First-principles data

Task: estimate the r2SCAN meta-GGA result for Au4Ti (No. 87).
Answer: theoretical density 16.34 g/cm3, energy relative to competing phases -15 meV atom⁻¹ and DOS at EF 0.38 per eV per atom

Task: estimate the r2SCAN meta-GGA result for W3Sc2O12 (No. 198).
Answer: theoretical density 4.18 g/cm3, energy relative to competing phases 6 meV atom⁻¹ and crystal binding energy relative to isolated atoms 6.67 eV per atom
Experiment gives W3Sc2O12 (Pbcn) a density of 4.49 g/cm³.

Task: estimate the rev-vdW-DF2 result for La3SrKTe10 (No. 107).
Answer: theoretical density 6.09 g/cm3, energy relative to competing phases 11 meV atom⁻¹ and DOS at EF 0.32 per eV per atom

Q: What does HSEsol give for Ir2Si3Te (No. 4)?
A: The theoretical density is 9.94 g/cm3 and the energy relative to competing phases is 208 meV atom⁻¹.

Task: estimate the r2SCAN+rVV10 result for NbKO3 (No. 38).
Answer: theoretical density 4.65 g/cm3, energy relative to competing phases -90 meV atom⁻¹ and crystal binding energy relative to isolated atoms 6.06 eV per atom
In the lab, it shows a density of 4.62 g/cm³ (distorted perovskite).

Task: estimate the r2SCAN meta-GGA result for TlTi2C MAX phase.
Answer: theoretical density 8.49 g/cm3, energy relative to competing phases -42 meV atom⁻¹, crystal binding energy relative to isolated atoms 5.45 eV per atom and DOS at EF 0.28 per eV per atom
Measurements on it find a density of 8.63 g/cm³ (theoretical density from lattice parameters).

Q: What does r2SCAN+U give for Pa4Cu2O11 (No. 15)?
A: The theoretical density is 7.51 g/cm3 and the energy relative to competing phases is 59 meV atom⁻¹.

Task: estimate the r2SCAN+U result for Cu3Ba4O7 (No. 65).
Answer: theoretical density 6.05 g/cm3, energy relative to competing phases 13 meV atom⁻¹ and DOS at EF 0.04 per eV per atom